First-principles data

Li2WO3(TeO3) (space group P31c) by r²SCAN+rVV10 -> ρ 5.77 g/cc, decomposition energy (negative if stable) 56 meV atom⁻¹, cohesive energy of the solid 5.11 eV per atom; vs experiment: Li2WO3(TeO3) (P21/c): density 5.729 g/cm³ (calculated from unit cell)